Relaxed structures from a DFT study of Si on La's site next to a vacancy of O in La2O3 (P-3m1); on the O site with 6 La at a mean 2.73 Å

They can include metastable forms, forms that only their symmetry keeps from distorting, and reference structures, such as a clean host or a free molecule. Many lattices were held, and may come from another functional. Learned potentials proposed many of the starting structures, and made any amorphous part.

A supercell with the defect (47 La, 71 O and 1 Si atoms, charge +2, net moment 1 μB), relaxed in HSE06:
119
Lattice="0 13.6321 0 11.8057 -6.816 0 0 -6.816 -12.254" pbc="T T T"
O 5.897 -10.198 -12.242
O 9.844 -3.382 -12.242
O 4.321 -6.953 -12.124
O 11.42 -0.137 -12.124
La 9.894 -7.956 -10.756
La 11.756 -4.475 -10.753
La 5.848 -1.139 -10.756
La 3.985 2.342 -10.753
La 1.968 5.709 -10.783
La 11.735 -11.463 -10.746
La 5.956 -7.96 -10.713
La 4.006 -4.647 -10.746
La 7.882 -4.573 -10.724
La 9.786 -1.144 -10.713
La 1.968 -1.044 -10.723
La 7.86 2.243 -10.724
O 1.968 -5.653 -10.165
O 1.968 1.239 -10.178
O 7.977 -9.138 -10.098
O 9.849 -5.682 -10.11
O 0.048 -2.327 -10.137
O 3.889 -2.327 -10.137
O 7.765 -2.322 -10.098
O 5.893 1.134 -10.11
O 0.008 4.557 -10.06
O 3.928 4.557 -10.06
O 5.954 -5.667 -9.996
O 9.787 1.149 -9.996
O 11.8 -11.405 -8.298
O 9.884 -7.95 -8.336
O 3.942 -4.589 -8.298
O 7.888 -4.539 -8.256
O 11.794 -4.523 -8.318
O 1.968 -1.076 -8.318
O 5.857 -1.134 -8.336
O 3.947 2.293 -8.318
O 7.853 2.277 -8.256
O 1.968 5.718 -8.338
O 5.96 -7.962 -8.222
O 9.781 -1.145 -8.222
La 9.845 -5.689 -7.662
La 0.013 -2.312 -7.703
La 3.923 -2.312 -7.703
La 5.896 1.127 -7.662
La 1.968 1.194 -7.724
La 0.004 4.586 -7.673
La 3.932 4.586 -7.673
La 1.968 7.94 -7.652
La 5.917 -5.678 -7.604
La 7.804 -2.277 -7.649
La 9.825 1.139 -7.605
La 7.937 4.539 -7.649
O 7.98 -6.795 -6.067
O 9.899 -3.466 -6.06
O 1.968 -3.321 -6.142
O 5.821 -3.345 -6.124
O 7.76 0.021 -6.066
O 0.022 0.053 -6.113
O 3.913 0.055 -6.113
O 5.842 3.349 -6.06
O 1.969 3.419 -6.146
O 9.92 3.471 -6.124
O 0.037 6.765 -6.094
O 3.899 6.764 -6.094
La 11.768 -4.511 -4.767
La 1.968 -1.126 -4.786
La 3.973 2.306 -4.767
La 9.856 -7.938 -4.607
La 7.926 -4.564 -4.568
La 3.939 -4.492 -4.558
La 5.885 -1.122 -4.607
La 9.841 -1.14 -4.606
La 7.815 2.252 -4.567
La 11.802 2.324 -4.558
La 1.968 5.691 -4.599
La 5.901 5.677 -4.606
O 7.876 -2.282 -3.972
O 9.841 1.149 -3.965
O 1.968 1.172 -4.026
O 7.866 4.534 -3.972
O 5.9 7.965 -3.965
O 9.943 -5.628 -3.869
O 11.789 -2.333 -3.903
O 0.111 -2.201 -3.885
O 3.825 -2.2 -3.885
O 5.797 1.189 -3.867
O 3.953 4.483 -3.903
O 1.968 7.976 -3.932
Si 1.966 1.19 -2.347
O 7.894 -4.559 -2.155
O 5.926 -1.158 -2.224
O 9.846 -1.141 -2.175
O 7.848 2.257 -2.155
O 1.968 5.678 -2.169
O 5.896 5.676 -2.175
O 9.815 5.657 -2.224
O 11.803 2.327 -2.13
O 3.938 9.144 -2.13
O 1.966 -0.427 -2.007
O 0.575 2.015 -2.01
O 3.355 2.017 -2.005
La 9.903 -5.727 -1.468
La 7.862 -2.28 -1.54
La 11.786 -2.262 -1.536
La 3.928 -2.149 -1.48
La 5.838 1.089 -1.467
La 9.831 1.151 -1.525
La 7.88 4.536 -1.539
La 3.956 4.555 -1.536
La 1.968 7.968 -1.529
La 5.911 7.968 -1.525
La 0.007 11.483 -1.48
O 10.015 -3.518 -0.124
O 5.728 3.299 -0.125
O 1.968 10.509 -0.121
O 11.803 -0.06 -0.042
O 7.842 0.003 -0.012
O 3.939 6.756 -0.042
O 7.899 6.819 -0.012
